Relaxed structures from a DFT study of these cases:
- C on N's site with added H near the interface of Al2O3 on GaN(0001)
- C on N's site near the interface of Al2O3 on GaN(0001)

They can include metastable forms and reference structures, such as a clean host or a free molecule. Learned potentials proposed many of the starting structures, and made any amorphous part.

A periodic cell (Al52CGa75H5N74O79, charge +2), relaxed in r2SCAN:
286
Lattice="11.4785 0 0 -0.4415 11.47 0 -0.3313 -0.3754 23.6772" pbc="T T T"
N 7.842 5.487 0.024
N 0.789 10.083 0.036
N 8.731 2.455 0.101
N 2.519 3.998 0.06
N 10.944 4.774 0.088
N 6.948 8.55 0.138
N 6.533 0.17 0.224
N 0.33 1.679 0.183
N 4.743 6.257 0.153
N 1.677 7.057 0.234
N 3.898 9.365 0.175
N 10.029 7.825 0.295
N 9.149 10.894 0.272
Ga 5.15 1.48 0.655
Ga 2.15 2.193 0.682
Ga 10.468 3.004 0.743
Ga 7.339 3.729 0.652
Ga 4.299 4.464 0.729
Ga 2.538 10.622 0.73
Ga 8.292 0.732 0.833
Ga 1.213 5.234 0.763
Ga 9.563 5.978 0.755
Ga 6.545 6.747 0.75
Ga 3.479 7.571 0.786
Ga 0.337 8.35 0.806
Ga 8.663 9.095 0.846
Ga 5.659 9.828 0.808
Ga 10.961 11.331 0.784
N 5.179 1.434 2.655
N 2.105 2.199 2.664
N 10.497 2.96 2.706
N 7.383 3.712 2.662
N 4.295 4.487 2.702
N 1.214 5.257 2.707
N 9.591 5.973 2.707
N 6.527 6.783 2.719
N 3.438 7.566 2.721
N 2.531 10.614 2.71
N 10.954 11.364 2.739
N 8.286 0.686 2.768
N 0.32 8.327 2.758
N 8.695 9.104 2.772
N 5.643 9.855 2.752
Ga 9.996 7.775 3.246
Ga 3.428 0.935 3.323
Ga 0.351 1.691 3.347
Ga 5.628 3.207 3.315
Ga 2.535 3.977 3.346
Ga 7.823 5.475 3.335
Ga 4.756 6.27 3.332
Ga 6.507 0.182 3.355
Ga 8.723 2.477 3.355
Ga 10.941 4.736 3.366
Ga 1.678 7.032 3.381
Ga 6.944 8.564 3.388
Ga 3.869 9.35 3.36
Ga 0.79 10.096 3.395
Ga 9.178 10.881 3.382
N 9.872 7.697 5.217
N 6.527 0.188 5.31
N 3.434 0.971 5.289
N 0.346 1.691 5.313
N 8.732 2.458 5.317
N 5.625 3.225 5.281
N 2.523 3.988 5.312
N 10.917 4.716 5.329
N 7.807 5.477 5.291
N 4.775 6.287 5.293
C 1.66 7.053 5.343
H 10.89 7.649 5.294
N 6.98 8.585 5.337
N 3.899 9.383 5.322
N 9.201 10.875 5.338
N 0.815 10.169 5.356
Ga 5.196 1.458 5.944
Ga 7.382 3.712 5.947
Ga 4.297 4.507 5.918
Ga 6.536 6.795 5.944
Ga 3.476 7.578 5.945
Ga 11.386 -0.063 6.014
Ga 8.292 0.678 5.959
Ga 2.094 2.213 5.976
Ga 10.495 2.945 5.98
Ga 1.187 5.27 6.004
Ga 9.546 5.923 5.97
Ga 8.742 9.109 5.976
Ga 5.658 9.881 5.959
Ga 2.608 10.691 5.976
Ga 0.783 8.499 6.229
N 8.306 0.662 7.911
N 5.185 1.451 7.889
N 2.101 2.199 7.935
N 10.521 2.949 7.939
N 7.421 3.735 7.894
N 4.316 4.514 7.862
N 9.615 6.018 7.907
N 6.556 6.813 7.885
N 3.449 7.58 7.913
N 8.787 9.086 7.913
N 5.649 9.882 7.904
N 2.546 10.634 7.928
N -0.063 -0.09 7.963
N 1.213 5.251 7.985
N 0.383 8.348 8.048
Ga 5.643 3.234 8.506
Ga 4.79 6.293 8.496
Ga 6.993 8.612 8.521
Ga 6.525 0.203 8.56
Ga 3.439 0.94 8.599
Ga 8.743 2.446 8.55
Ga 2.583 3.973 8.556
Ga 10.908 4.74 8.602
Ga 7.849 5.521 8.569
Ga 1.716 7.028 8.632
Ga 10.071 7.782 8.598
Ga 3.884 9.366 8.558
Ga 9.205 10.878 8.596
Ga 0.355 1.679 8.651
Ga 0.811 10.138 8.7
N 5.64 3.259 10.423
N 4.796 6.322 10.411
N 7.003 8.669 10.444
N 6.498 0.252 10.498
N 3.408 0.929 10.543
N 8.747 2.45 10.481
N 2.611 3.975 10.509
N 7.825 5.534 10.519
N 10.082 7.751 10.542
N 3.863 9.381 10.489
N 9.232 10.886 10.533
N 0.354 1.641 10.636
N 10.879 4.745 10.564
N 1.715 7.027 10.589
N 0.817 10.034 10.627
Ga 1.229 5.211 11.027
Ga 7.398 3.722 11.059
Ga 4.385 4.559 11.083
Ga 6.523 6.873 11.086
Ga 3.506 7.593 11.109
Ga 8.784 9.112 11.112
Ga 5.647 9.928 11.074
Ga 8.285 0.672 11.191
Ga 5.158 1.527 11.175
Ga 2.132 2.216 11.228
Ga 10.476 2.931 11.166
Ga 2.558 10.621 11.245
Ga 9.542 6.022 11.3
Ga 0.347 8.239 11.284
Ga -0.51 11.287 11.343
H 8.319 0.593 12.721
O 1.103 5.034 12.846
O 6.605 7.398 12.837
O 4.8 1.946 12.934
O 7.323 3.368 12.871
O 4.791 4.787 12.91
O 3.905 7.514 12.895
O 9.092 8.968 12.929
O 5.348 10.005 12.88
O 1.836 2.46 13.053
O 10.394 3.007 13.087
O 9.043 6.133 13.139
O -0.243 10.727 13.118
O 2.568 10.839 13.109
O 0.233 7.857 13.17
Al 8.159 7.68 13.685
Al 5.607 3.312 13.751
Al 0.504 3.602 13.809
Al 5.315 8.39 13.822
Al 8.723 2.907 13.901
Al 4.046 6.069 13.925
Al 4.179 10.9 13.95
Al 0.848 6.386 13.956
Al 10.579 9.212 14.1
Al 1.143 11.147 14.341
Al 2.836 2.409 14.543
O 8.654 1.329 14.748
O -0.282 5.231 14.831
O 2.445 6.2 14.755
Al 9.349 5.736 14.927
O 6.975 8.63 14.859
O 5.536 0.488 15.009
O 4.121 3.607 14.986
O 4.269 9.428 14.977
O 5.097 6.862 15.066
O 9.648 7.63 15.104
O 3.045 0.748 15.221
O 0.424 0.787 15.207
O 6.66 2.985 15.22
O 8.979 4.022 15.192
O 0.71 9.616 15.236
O 9.444 10.256 15.23
Al 10.148 0.515 15.385
O 1.361 3.155 15.364
Al 7.027 1.181 15.596
O 7.541 5.954 15.656
Al 7.96 9.653 15.954
Al 6.51 7.327 16.139
Al 7.457 4.233 16.288
Al 4.501 0.852 16.501
Al 2.441 6.514 16.499
Al -0.134 5.102 16.638
O 7.248 11.105 16.566
Al 0.623 2.003 16.651
Al 4.332 3.974 16.72
Al 4.084 9.175 16.667
O 10.317 1.493 16.838
O 0.746 6.574 16.839
O 2.612 8.229 16.848
Al 0.972 9.058 16.889
O 9.745 5.832 16.968
Al 9.614 7.615 17.029
O 7.968 8.281 17.091
O 6.143 1.458 17.207
O 3.8 2.378 17.265
O 5.91 4.539 17.355
O 3.208 5.218 17.412
O 5.333 8.064 17.355
O 10.756 8.909 17.436
O 0.039 3.603 17.52
O 3.98 10.768 17.464
O 8.49 3.836 17.777
Al 9.516 2.461 18.04
Al 7.125 0.375 18.084
O 1.51 1.417 18.137
O 1.547 9.849 18.469
Al 9.053 5.368 18.702
O 8.475 1.187 18.77
Al 3.271 2.315 18.949
O 9.688 7.22 19.01
Al 5.064 7.68 19.065
Al 10.268 9.321 19.111
Al 1.529 -0.023 19.199
Al 5.877 4.639 19.182
O 5.898 10.796 19.257
O -0.635 11.035 19.298
Al 0.305 3.469 19.38
O 2.133 3.681 19.372
Al 2.912 5.328 19.368
O 4.634 6.013 19.423
O 1.65 6.646 19.44
O 3.741 8.816 19.437
O 8.68 10.129 19.374
Al 4.086 10.657 19.361
O 10.545 2.209 19.492
O 10.684 4.955 19.492
O 3.384 0.602 19.601
Al 1.934 8.449 19.646
Al 9.857 0.509 19.678
O 4.798 3.266 19.655
O 7.516 5.215 19.699
Al -0.209 6.675 19.827
O 6.494 8.094 19.938
Al 7.106 9.689 19.862
O 0.101 8.514 20.084
O 1.571 -0.285 21.138
O 6.713 2.066 21.346
O 0.524 3.6 21.308
O 3.023 5.148 21.3
O 3.974 10.626 21.328
O 9.322 0.637 21.413
Al 5.224 2.931 21.52
O 5.79 4.759 21.525
O 2.029 8.641 21.471
O 3.403 2.281 21.553
O 8.939 3.853 21.569
Al 7.584 5.127 21.622
O 10.785 6.328 21.571
O 7.231 9.758 21.637
Al 3.157 0.456 21.66
O 8.012 6.914 21.728
O 4.822 7.638 21.741
Al 2.227 3.637 21.833
O 10.019 9.261 21.754
Al 0.467 9.586 21.751
Al 8.333 2.13 21.881
Al 10.593 4.515 21.864
Al 6.621 8.066 21.869
Al 4.468 5.892 21.959
Al 3.658 9.002 21.988
Al 9.618 7.525 22.136
Al 8.757 10.48 22.124
H -0.022 1.281 22.838
H 6.236 -0.233 22.878
H 1.343 6.712 22.89
N 5.249 2.858 23.647
N 3.083 0.506 23.65

A periodic cell (Al52CGa75H5N74O79, charge +2), relaxed in r2SCAN:
286
Lattice="11.4785 0 0 -0.4415 11.47 0 -0.3313 -0.3754 23.6772" pbc="T T T"
N 7.866 5.501 0.041
N 0.795 10.101 0.024
N 8.741 2.465 0.108
N 2.53 4.007 0.063
N 10.951 4.793 0.106
N 4.761 6.262 0.148
N 6.966 8.559 0.149
N 6.542 0.182 0.225
N 0.336 1.696 0.185
N 1.691 7.07 0.234
N 3.912 9.382 0.164
N 10.041 7.838 0.286
N 9.154 10.896 0.281
Ga 5.158 1.491 0.657
Ga 2.159 2.201 0.684
Ga 7.354 3.745 0.661
Ga 4.311 4.473 0.73
Ga 2.545 10.634 0.72
Ga 8.301 0.741 0.837
Ga 10.475 3.019 0.751
Ga 1.223 5.244 0.763
Ga 9.581 6.01 0.791
Ga 6.561 6.754 0.755
Ga 3.503 7.587 0.756
Ga 0.339 8.372 0.796
Ga 5.672 9.838 0.804
Ga 10.965 11.345 0.782
Ga 8.685 9.092 0.873
N 5.187 1.445 2.659
N 2.113 2.206 2.667
N 10.507 2.978 2.715
N 7.401 3.733 2.673
N 4.309 4.491 2.704
N 1.242 5.269 2.714
N 6.545 6.787 2.724
N 3.495 7.581 2.696
N 0.364 8.343 2.735
N 5.659 9.864 2.75
N 2.541 10.625 2.698
N 10.955 11.38 2.734
N 8.291 0.698 2.772
N 9.629 6.02 2.756
N 8.73 9.095 2.804
Ga 3.435 0.938 3.328
Ga 0.356 1.7 3.35
Ga 5.646 3.216 3.319
Ga 2.552 3.978 3.349
Ga 4.781 6.268 3.333
Ga 1.746 7.076 3.263
Ga 3.883 9.37 3.346
Ga 6.512 0.191 3.356
Ga 8.732 2.488 3.361
Ga 10.959 4.746 3.38
Ga 7.855 5.499 3.353
Ga 10.071 7.812 3.377
Ga 6.961 8.57 3.39
Ga 0.797 10.116 3.389
Ga 9.181 10.889 3.388
H 0.642 6.663 4.831
N 6.507 0.174 5.309
N 3.423 0.926 5.293
N 0.339 1.695 5.315
N 8.729 2.461 5.321
N 5.642 3.22 5.286
N 2.545 3.95 5.317
N 7.847 5.515 5.31
N 4.748 6.282 5.293
C 1.562 7.01 5.316
N 10.053 7.817 5.344
N 6.953 8.584 5.337
N 3.849 9.344 5.304
N 0.767 10.135 5.342
N 9.175 10.88 5.342
N 10.942 4.729 5.351
Ga 5.179 1.446 5.943
Ga 4.311 4.491 5.924
Ga 6.52 6.792 5.945
Ga 3.407 7.551 5.918
Ga 11.367 -0.064 6
Ga 8.271 0.679 5.961
Ga 2.098 2.175 5.98
Ga 10.487 2.953 5.986
Ga 7.401 3.737 5.95
Ga 9.606 6.021 5.976
Ga 8.72 9.097 5.975
Ga 5.616 9.864 5.952
Ga 2.535 10.627 5.972
Ga 1.232 5.164 6.083
Ga 0.3 8.401 6.057
N 8.285 0.655 7.911
N 5.169 1.44 7.887
N 2.091 2.183 7.938
N 10.509 2.937 7.945
N 7.412 3.728 7.896
N 4.305 4.499 7.865
N 9.602 6.011 7.923
N 6.53 6.803 7.886
N 3.401 7.556 7.87
N 8.754 9.081 7.921
N 5.617 9.868 7.895
N 2.522 10.617 7.918
N -0.083 -0.101 7.952
N 1.206 5.221 8.019
N 0.324 8.321 7.984
Ga 5.635 3.222 8.506
Ga 4.756 6.289 8.486
Ga 6.966 8.603 8.52
Ga 3.851 9.342 8.536
Ga 6.503 0.188 8.555
Ga 3.424 0.915 8.592
Ga 8.729 2.436 8.551
Ga 2.583 3.948 8.579
Ga 10.884 4.728 8.615
Ga 7.833 5.516 8.566
Ga 1.665 7.041 8.589
Ga 10.044 7.774 8.614
Ga 0.786 10.089 8.646
Ga 9.187 10.868 8.589
Ga 0.345 1.661 8.65
N 5.63 3.246 10.423
N 4.773 6.313 10.403
N 6.981 8.659 10.443
N 6.483 0.238 10.493
N 3.396 0.913 10.538
N 8.736 2.435 10.482
N 2.603 3.961 10.523
N 7.807 5.525 10.52
N 3.845 9.361 10.469
N 9.217 10.873 10.528
N 0.344 1.627 10.634
N 10.864 4.732 10.572
N 1.69 7.02 10.56
N 10.059 7.741 10.553
N 0.798 10.012 10.593
Ga 1.217 5.205 11.019
Ga 7.387 3.712 11.057
Ga 4.378 4.55 11.084
Ga 6.501 6.862 11.083
Ga 3.48 7.579 11.099
Ga 8.759 9.104 11.113
Ga 5.622 9.915 11.067
Ga 8.268 0.659 11.187
Ga 5.143 1.516 11.174
Ga 2.122 2.2 11.23
Ga 10.466 2.916 11.168
Ga 2.535 10.603 11.225
Ga 9.523 6.01 11.304
Ga 0.33 8.229 11.276
Ga -0.519 11.269 11.325
H 8.31 0.563 12.717
O 1.104 5.03 12.842
O 6.586 7.393 12.834
O 4.788 1.94 12.934
O 7.318 3.357 12.869
O 4.789 4.783 12.909
O 3.885 7.503 12.887
O 9.074 8.959 12.928
O 5.323 10 12.872
O 1.828 2.45 13.053
O 10.39 3.002 13.088
O 9.028 6.126 13.142
O -0.252 10.711 13.103
O 2.552 10.831 13.091
O 0.225 7.849 13.163
Al 5.603 3.306 13.749
Al 8.139 7.671 13.682
Al 0.502 3.598 13.807
Al 5.295 8.389 13.817
Al 8.719 2.907 13.901
Al 4.036 6.062 13.923
Al 4.159 10.904 13.947
Al 0.844 6.38 13.951
Al 10.568 9.2 14.094
Al 1.132 11.139 14.324
Al 2.836 2.402 14.538
O 8.652 1.325 14.738
O -0.285 5.229 14.828
O 2.437 6.196 14.76
Al 9.344 5.737 14.927
O 6.963 8.629 14.855
O 5.538 0.481 15.005
O 4.117 3.606 14.983
O 4.25 9.428 14.972
O 5.086 6.863 15.062
O 9.649 7.629 15.1
O 3.051 0.737 15.208
O 0.421 0.782 15.193
O 6.659 2.982 15.219
O 8.977 4.021 15.192
O 0.707 9.615 15.229
O 9.439 10.251 15.222
Al 10.144 0.509 15.378
O 1.359 3.149 15.363
Al 7.027 1.176 15.591
O 7.533 5.953 15.646
Al 7.955 9.65 15.949
Al 6.502 7.325 16.133
Al 7.457 4.231 16.288
Al 4.504 0.848 16.497
Al 2.43 6.508 16.505
Al 0.619 1.994 16.645
Al -0.145 5.089 16.637
O 7.254 11.106 16.563
Al 4.335 3.974 16.717
Al 4.076 9.171 16.664
O 10.316 1.479 16.835
O 0.743 6.547 16.864
O 2.599 8.227 16.85
Al 0.973 9.08 16.888
O 9.736 5.832 16.961
Al 9.616 7.618 17.027
O 7.966 8.278 17.085
O 6.145 1.455 17.204
O 3.804 2.376 17.261
O 5.913 4.54 17.353
O 3.217 5.219 17.415
O 5.328 8.063 17.352
O 10.759 8.913 17.434
O 0.019 3.586 17.516
O 3.979 10.765 17.46
O 8.492 3.834 17.776
Al 9.531 2.465 18.036
Al 7.135 0.379 18.081
O 1.512 1.414 18.126
O 1.551 9.858 18.468
Al 9.056 5.37 18.698
O 8.481 1.194 18.769
Al 3.277 2.321 18.945
O 9.692 7.226 19.004
Al 5.07 7.686 19.065
Al 10.268 9.322 19.11
Al 1.53 -0.016 19.199
Al 5.885 4.643 19.179
O 5.902 10.803 19.253
O -0.633 11.036 19.302
Al 0.305 3.475 19.383
O 2.133 3.683 19.369
Al 2.919 5.33 19.368
O 4.643 6.018 19.428
O 1.66 6.651 19.447
O 3.746 8.822 19.44
O 8.681 10.133 19.369
Al 4.09 10.665 19.356
O 10.552 2.209 19.497
O 10.693 4.963 19.476
O 3.389 0.613 19.598
Al 1.938 8.454 19.643
Al 9.859 0.512 19.681
O 4.804 3.274 19.654
O 7.524 5.218 19.7
Al -0.203 6.678 19.819
O 6.498 8.101 19.938
Al 7.108 9.697 19.864
O 0.106 8.518 20.08
O 1.577 -0.271 21.134
O 6.721 2.072 21.35
O 0.528 3.616 21.314
O 3.034 5.151 21.299
O 3.982 10.64 21.322
O 9.326 0.64 21.418
Al 5.233 2.939 21.521
O 5.805 4.763 21.53
O 2.034 8.655 21.468
O 3.412 2.293 21.555
O 8.949 3.86 21.576
Al 7.596 5.134 21.626
O 10.787 6.332 21.564
O 7.233 9.766 21.639
Al 3.164 0.467 21.657
O 8.016 6.921 21.727
O 4.831 7.647 21.744
O 10.022 9.269 21.748
Al 0.47 9.599 21.745
Al 2.233 3.646 21.836
Al 8.342 2.136 21.886
Al 10.599 4.526 21.884
Al 6.63 8.074 21.875
Al 4.482 5.898 21.952
Al 3.666 9.014 21.977
Al 9.622 7.533 22.131
Al 8.759 10.484 22.132
H -0.018 1.3 22.84
H 6.244 -0.217 22.879
H 1.348 6.72 22.889
N 3.092 0.519 23.647
N 5.264 2.868 23.652

A periodic cell (Al52CGa75H5N74O79, charge +3, net moment 1 μB), relaxed in r2SCAN:
286
Lattice="11.4785 0 0 -0.4415 11.47 0 -0.3313 -0.3754 23.6772" pbc="T T T"
N 2.533 4.002 0.05
N 7.87 5.497 0.044
N 0.793 10.099 0.026
N 8.743 2.462 0.12
N 10.954 4.785 0.118
N 6.544 0.18 0.23
N 0.335 1.692 0.192
N 4.761 6.26 0.159
N 1.692 7.068 0.234
N 6.965 8.557 0.153
N 3.911 9.381 0.165
N 10.043 7.836 0.289
N 9.153 10.896 0.286
Ga 5.159 1.485 0.661
Ga 2.158 2.199 0.684
Ga 7.358 3.742 0.673
Ga 4.31 4.469 0.734
Ga 2.544 10.633 0.722
Ga 10.477 3.013 0.768
Ga 1.231 5.24 0.764
Ga 9.584 6.008 0.799
Ga 6.564 6.752 0.763
Ga 3.502 7.586 0.763
Ga 0.341 8.369 0.801
Ga 5.672 9.837 0.811
Ga 10.965 11.342 0.791
Ga 8.301 0.738 0.851
Ga 8.685 9.09 0.879
N 5.187 1.445 2.662
N 2.112 2.207 2.665
N 10.505 2.977 2.728
N 7.4 3.733 2.681
N 4.308 4.491 2.704
N 1.244 5.267 2.712
N 6.545 6.788 2.729
N 3.495 7.583 2.699
N 0.365 8.341 2.738
N 2.54 10.627 2.697
N 10.952 11.378 2.742
N 8.29 0.698 2.785
N 9.628 6.021 2.76
N 8.729 9.097 2.811
N 5.658 9.866 2.757
Ga 3.433 0.939 3.327
Ga 5.643 3.218 3.321
Ga 2.551 3.978 3.349
Ga 4.78 6.269 3.333
Ga 1.748 7.072 3.264
Ga 3.88 9.372 3.346
Ga 6.511 0.192 3.363
Ga 0.357 1.699 3.351
Ga 8.729 2.488 3.371
Ga 10.96 4.749 3.379
Ga 7.854 5.502 3.356
Ga 10.071 7.814 3.38
Ga 6.96 8.57 3.392
Ga 0.798 10.114 3.39
Ga 9.18 10.889 3.398
H 0.63 6.702 4.832
N 6.507 0.178 5.327
N 3.42 0.928 5.294
N 0.338 1.697 5.318
N 8.724 2.463 5.342
N 5.637 3.225 5.29
N 2.543 3.951 5.318
N 7.844 5.521 5.314
N 4.744 6.286 5.295
C 1.563 7.012 5.317
N 10.052 7.821 5.348
N 6.951 8.586 5.342
N 3.847 9.348 5.306
N 0.766 10.137 5.344
N 10.94 4.735 5.35
N 9.169 10.883 5.361
Ga 5.171 1.453 5.935
Ga 7.392 3.747 5.943
Ga 4.306 4.497 5.919
Ga 6.514 6.795 5.942
Ga 3.404 7.557 5.914
Ga 5.612 9.86 5.942
Ga 11.371 -0.065 5.992
Ga 8.27 0.68 5.967
Ga 2.097 2.179 5.974
Ga 10.493 2.96 5.972
Ga 9.605 6.026 5.97
Ga 8.719 9.091 5.97
Ga 2.533 10.628 5.968
Ga 1.231 5.171 6.072
Ga 0.3 8.403 6.059
N 5.151 1.453 7.89
N 2.082 2.191 7.938
N 10.512 2.953 7.942
N 7.394 3.75 7.904
N 4.298 4.508 7.865
N 9.594 6.02 7.922
N 6.52 6.814 7.891
N 3.397 7.562 7.872
N 8.745 9.082 7.932
N 5.606 9.868 7.896
N 2.514 10.622 7.921
N -0.085 -0.095 7.958
N 8.277 0.667 7.97
N 1.203 5.232 8.015
N 0.317 8.329 7.99
Ga 6.452 0.183 8.504
Ga 8.733 2.494 8.492
Ga 5.613 3.236 8.498
Ga 4.746 6.297 8.483
Ga 6.953 8.609 8.515
Ga 3.837 9.345 8.528
Ga 9.206 10.848 8.548
Ga 3.403 0.921 8.581
Ga 0.339 1.67 8.633
Ga 2.573 3.96 8.564
Ga 10.885 4.75 8.598
Ga 7.825 5.542 8.556
Ga 1.659 7.05 8.575
Ga 10.042 7.777 8.607
Ga 0.783 10.092 8.643
N 5.611 3.25 10.428
N 4.768 6.318 10.411
N 6.971 8.672 10.447
N 6.457 0.244 10.514
N 3.387 0.913 10.535
N 8.74 2.484 10.49
N 2.595 3.969 10.515
N 7.803 5.543 10.524
N 3.84 9.373 10.47
N 0.332 1.632 10.629
N 10.861 4.751 10.565
N 1.686 7.032 10.557
N 10.048 7.754 10.556
N 0.779 10.024 10.601
N 9.203 10.889 10.581
Ga 8.263 0.685 10.72
Ga 7.355 3.748 11.03
Ga 1.22 5.219 11.002
Ga 10.5 2.946 11.149
Ga 4.361 4.561 11.082
Ga 6.492 6.873 11.081
Ga 3.474 7.586 11.085
Ga 8.745 9.083 11.116
Ga 5.605 9.899 11.074
Ga 5.109 1.532 11.168
Ga 2.116 2.208 11.198
Ga 2.527 10.601 11.212
Ga 9.524 6.021 11.299
Ga 0.326 8.23 11.258
Ga -0.494 11.285 11.343
O 7.3 3.332 12.841
O 1.106 5.037 12.829
O 6.587 7.403 12.84
O 4.77 4.756 12.935
O 3.9 7.534 12.877
O 9.053 8.977 12.939
O 5.351 10.05 12.888
O 4.789 1.892 12.956
O 1.839 2.441 13.026
O 10.4 3.027 13.078
O -0.287 10.738 13.142
O 2.535 10.797 13.086
O 9.028 6.113 13.156
O 0.21 7.842 13.153
H 8.523 0.506 13.707
Al 8.138 7.668 13.691
Al 8.73 3.022 13.838
Al 5.598 3.271 13.756
Al 0.541 3.608 13.795
Al 5.302 8.418 13.817
Al 4.054 6.094 13.898
Al 0.857 6.384 13.941
Al 4.13 10.924 13.955
Al 10.572 9.159 14.094
Al 1.152 11.074 14.34
O 8.715 1.176 14.381
Al 2.87 2.351 14.489
O 2.458 6.18 14.737
O -0.257 5.235 14.843
Al 9.369 5.75 14.949
O 6.959 8.65 14.863
O 5.513 0.475 15.038
O 4.193 3.486 15.019
O 4.254 9.441 14.969
O 5.089 6.875 15.059
O 9.629 7.64 15.101
O 3.074 0.688 15.184
O 6.792 2.905 15.197
O 8.994 4.019 15.194
O 0.683 9.547 15.224
O 9.418 10.252 15.211
O 0.5 0.731 15.263
O 1.41 3.122 15.323
Al 10.269 0.455 15.373
Al 6.925 1.176 15.682
O 7.531 5.95 15.662
Al 7.942 9.665 15.966
Al 6.493 7.33 16.136
Al 7.465 4.237 16.303
Al 4.432 0.832 16.541
Al 2.464 6.519 16.476
O 7.297 11.198 16.522
O 10.216 1.642 16.636
Al 0.648 2.039 16.628
Al 4.298 3.936 16.744
Al -0.112 5.156 16.657
Al 4.084 9.172 16.662
O 0.749 6.665 16.797
O 2.635 8.22 16.833
O 9.748 5.847 16.945
Al 0.947 8.953 16.883
Al 9.585 7.627 17.054
O 7.943 8.3 17.093
O 6.093 1.443 17.261
O 3.758 2.354 17.324
O 5.903 4.488 17.337
O 3.185 5.204 17.392
O 5.334 8.067 17.355
O 10.716 8.927 17.434
O 0.097 3.631 17.486
O 3.973 10.749 17.473
O 8.496 3.852 17.771
Al 9.52 2.474 18.007
Al 7.13 0.38 18.114
O 1.425 1.367 18.086
O 1.525 9.811 18.449
O 8.502 1.191 18.734
Al 9.061 5.376 18.711
O 9.672 7.211 18.998
Al 3.373 2.338 19.061
Al 5.066 7.678 19.069
Al 10.263 9.331 19.123
Al 1.523 -0.037 19.16
Al 5.901 4.642 19.18
O 5.902 10.781 19.248
O 8.664 10.138 19.34
O -0.643 11.032 19.311
O 10.562 2.213 19.433
Al 0.329 3.472 19.362
O 2.164 3.668 19.379
O 10.715 4.967 19.427
Al 2.913 5.335 19.373
O 4.643 6 19.387
O 1.647 6.641 19.424
O 3.738 8.807 19.439
Al 4.083 10.644 19.371
O 3.376 0.591 19.573
Al 1.927 8.446 19.647
Al 9.864 0.522 19.686
O 4.864 3.26 19.674
O 7.53 5.215 19.699
Al -0.214 6.672 19.83
O 6.497 8.087 19.939
Al 7.111 9.678 19.871
O 0.091 8.499 20.08
O 1.576 -0.287 21.12
O 0.524 3.614 21.293
O 3.04 5.154 21.292
O 3.974 10.629 21.314
O 9.331 0.644 21.412
O 6.737 2.058 21.352
O 3.412 2.284 21.504
O 5.809 4.769 21.535
O 2.026 8.642 21.467
Al 5.263 2.938 21.564
O 8.957 3.855 21.572
Al 7.602 5.135 21.645
O 10.769 6.312 21.558
O 7.237 9.761 21.638
Al 3.152 0.453 21.662
O 8.015 6.92 21.728
O 4.828 7.638 21.738
O 10.015 9.268 21.738
Al 2.232 3.645 21.826
Al 0.467 9.598 21.753
Al 8.348 2.135 21.908
Al 10.602 4.512 21.91
Al 6.628 8.068 21.887
Al 4.482 5.892 21.975
Al 3.66 9.004 21.982
Al 9.62 7.53 22.138
Al 8.759 10.486 22.141
H -0.023 1.295 22.847
H 6.252 -0.22 22.885
H 1.354 6.722 22.89
N 3.092 0.52 23.64
N 5.264 2.865 23.647
